Simulation summary

| Formula | Symmetry | Case | Theory | Result |
|---|---|---|---|---|
| rhombohedral Pd₄La₃ | R-3 | Ba replacing La, site fraction 1/12 | PBEsol | density of states within about 0.4 eV of the Fermi energy 0.561 states/eV per atom |
| beta-U₃O₈ | - | Er replacing U (site 1 of 3), site fraction 1/12 | PBEsol | ΔE_sub 0.05 eV |